hexagonal Mo3TiS8 in P-6m2, #187, -3% biaxial strain in the (0001) plane by r2SCAN+D3(BJ) (remark: doubtful: the average over energy may be far from the value at the Fermi level itself, and can even change the other way) -> DOS near EF (about ±0.4 eV) 0.114 states/eV per atom
orthorhombic HfZr5N6 in Pmmm, #47 by r²SCAN -> DOS near EF (about ±0.4 eV) 0.300 states/eV per atom
trigonal MoHfSe4 in P-3m1, #164 by vdW-DF-C09 -> DOS near EF (about ±0.4 eV) 0.191 states/eV per atom
hexagonal NiMg2 in P6222, #180, -3% uniaxial strain along [0001] by PW91 -> DOS near EF (about ±0.4 eV) 0.433 states/eV per atom